DFT results

GaIn₅Sb₆ [C222], (010)-plane biaxial strain: +3% by r2SCAN meta-GGA => E_strained − E_unstrained 11.02 meV per atom, ⟨σ_∥⟩ (tension positive) 1.732 GPa
Sn₃TiS₆Se₂ [C2], (100)-plane biaxial strain: +1.6% by DFT (PBEsol) => E_strained − E_unstrained 1.831 meV per atom, ⟨σ_∥⟩ (tension positive) 0.826 GPa
VTi₃B₄ [Cm], +0.75% strain applied along the [100] axis by SevenNet-l3i5 (machine-learned potential) => E_strained − E_unstrained 0.463 meV per atom, uniaxial stress σ (positive in tension) 1.949 GPa
Ir₈Ru [I4/mmm], +3% strain applied along the [100] axis by GFN1-xTB (tight binding) => E_strained − E_unstrained 11.06 meV per atom, uniaxial stress σ (positive in tension) 6.840 GPa
HfZrIr2Co2In2 [P-4m2], -2.4% biaxial strain in the (001) plane, other dimensions held by SevenNet-0 (machine-learned potential) => E_strained − E_unstrained 22.18 meV per atom, ⟨σ_∥⟩ (tension positive) -9.505 GPa
scheelite hafnium germanate, (110)-plane biaxial strain: +1.2% by PET-OMAD-S (machine-learned potential) => E_strained − E_unstrained 3.215 meV per atom, ⟨σ_∥⟩ (tension positive) 4.123 GPa
Sr2AlNbO6 [Fm-3m], +2.25% biaxial strain in the (111) plane by PET-OMat-S (machine-learned potential) => E_strained − E_unstrained 12.99 meV per atom, ⟨σ_∥⟩ (tension positive) 7.352 GPa
Fe₂Cu₂Sr₃O₅S₂ [I4/mmm], (001)-plane biaxial strain: +2% by SevenNet-l3i5 (machine-learned potential) => E_strained − E_unstrained 6.663 meV per atom, ⟨σ_∥⟩ (tension positive) 3.516 GPa
Co2Pt2Ni3 [R-3m], -1.2% uniaxial strain along [1-100] by PET-OMat-S (machine-learned potential) => E_strained − E_unstrained 1.601 meV per atom, uniaxial stress σ (positive in tension) -3.423 GPa
hexagonal lanthanum(III) oxide, shear strain of +3% between the [1-100] and [0001] directions by r2SCAN meta-GGA => E_strained − E_unstrained 2.993 meV per atom, shearing stress 1.951 GPa
Sc3InN4 [C2/c], +3% biaxial strain in the (001) plane, other dimensions held by MACE-MPA-0 (machine-learned potential) => E_strained − E_unstrained 27.70 meV per atom, ⟨σ_∥⟩ (tension positive) 11.85 GPa
CdMnTe2 [Cm], -2% biaxial strain in the (001) plane by SevenNet-0 (machine-learned potential) => E_strained − E_unstrained 3.822 meV per atom, ⟨σ_∥⟩ (tension positive) -0.840 GPa
SnRhTe [P2₁/c], (010)-plane biaxial strain: -3% by r2SCAN meta-GGA => E_strained − E_unstrained 27.89 meV per atom, ⟨σ_∥⟩ (tension positive) -6.797 GPa
NbCuO₃ [P2₁/c], (100)-plane biaxial strain: +1.6% by r2SCAN meta-GGA => E_strained − E_unstrained 2.397 meV per atom, ⟨σ_∥⟩ (tension positive) 2.351 GPa
ThSi2-type yttrium disilicide, (001)-plane biaxial strain: +3.6% by DFT (PBEsol) (remark: doubtful) => E_strained − E_unstrained 10.25 meV per atom
Ag₅Si [Amm2], +3% strain applied along the [100] axis by PET-MAD-S 1.6 (machine-learned potential) => E_strained − E_unstrained 4.740 meV per atom, uniaxial stress σ (positive in tension) 2.784 GPa
CuGaTeS [Cc], +2% biaxial strain in the (001) plane, other dimensions held by HSE06 hybrid DFT (remark: doubtful: two programs disagree under PBEsol) => E_strained − E_unstrained 7.082 meV per atom
Rb2K2AgAuP2 [Pm], +1.5% biaxial strain in the (010) plane by MACE-MPA-0 (machine-learned potential) => E_strained − E_unstrained 1.484 meV per atom, ⟨σ_∥⟩ (tension positive) 0.513 GPa
AgSc₅S₈ [F-43m], (111)-plane biaxial strain: +1% by DFT (PBEsol) => E_strained − E_unstrained 1.370 meV per atom, ⟨σ_∥⟩ (tension positive) 1.095 GPa
cubic SrTiO3 [Pm-3m], +1.2% biaxial strain in the (111) plane by SevenNet-l3i5 (machine-learned potential) => E_strained − E_unstrained 3.574 meV per atom, ⟨σ_∥⟩ (tension positive) 3.842 GPa
MoNb₂O₈ [Cmm2], -3.6% strain applied along the [010] axis by PET-MAD-S 1.6 (machine-learned potential) => E_strained − E_unstrained 14.71 meV per atom, uniaxial stress σ (positive in tension) -9.264 GPa
Zn₃MgO₄ [Pm], +1.5% strain applied along the [001] axis by DFT (PBEsol) => E_strained − E_unstrained 0.923 meV per atom, uniaxial stress σ (positive in tension) 1.778 GPa
ZnCdMg₂O₄ [Pm], +1.6% strain applied along the [100] axis by PBEsol+D3 => E_strained − E_unstrained 0.828 meV per atom, uniaxial stress σ (positive in tension) 1.319 GPa
GaY₃O₆ [Cmc2₁], (001) plane strained biaxially by +2%, remaining dimensions unchanged by PET-MAD-S 1.6 (machine-learned potential) => E_strained − E_unstrained 10.11 meV per atom, ⟨σ_∥⟩ (tension positive) 5.774 GPa
BiSr₃O₆ [R-3], -1% strain applied along the [0001] axis by MACE-MPA-0 (machine-learned potential) => E_strained − E_unstrained 0.455 meV per atom, uniaxial stress σ (positive in tension) -0.841 GPa
Ga₄Pb₄GeS₁₂ [P-42₁c], (001) plane strained biaxially by +3.6%, remaining dimensions unchanged by r2SCAN+rVV10 => E_strained − E_unstrained 15.07 meV per atom, ⟨σ_∥⟩ (tension positive) 2.561 GPa
tantalum metal [Im-3m], (111)-plane biaxial strain: -0.5% by EAM (force field) => E_strained − E_unstrained 0.868 meV per atom, ⟨σ_∥⟩ (tension positive) -1.534 GPa
Zn₂Cd₄S₃Te₃ [Cm], (001) plane strained biaxially by +1%, remaining dimensions unchanged by DFT (PBEsol) => E_strained − E_unstrained 1.779 meV per atom, ⟨σ_∥⟩ (tension positive) 1.196 GPa
Te₂SeSO₈ [Cm], -2.4% strain applied along the [100] axis by MACE-MPA-0 (machine-learned potential) => E_strained − E_unstrained 2.174 meV per atom, uniaxial stress σ (positive in tension) -1.809 GPa
Ge2SeTe [Cm], -1.5% biaxial strain in the (001) plane by DFT-LDA => E_strained − E_unstrained 3.045 meV per atom, ⟨σ_∥⟩ (tension positive) -1.327 GPa
TiHfSr₂O₆ [I4/m], shear strain of +4.5% between the [001] and [110] directions by DFT (PBEsol) => E_strained − E_unstrained 6.572 meV per atom, shearing stress 4.075 GPa
BiInSe₂ [R3m], +1.5% strain applied along the [1-100] axis by rVV10 => E_strained − E_unstrained 0.826 meV per atom, uniaxial stress σ (positive in tension) 0.578 GPa